When interstitial-type H defect near the interface of an orthorhombic Hf₀.₅Zr₀.₅O₂(100) layer on non-crystalline SiO₂ (d = 1.8 Å from interface 1 into a-SiO₂, bonding: 1 O (q = +1), 1 Si (q = -1)) is calculated with TASK (remark: one site in one model; shallow levels aren't counted), the stable charge q for E_F at the VBM of orthorhombic Hf₀.₅Zr₀.₅O₂ is 1 e and the stable charge state with the Fermi level at the CBM of orthorhombic Hf₀.₅Zr₀.₅O₂ is -1 e.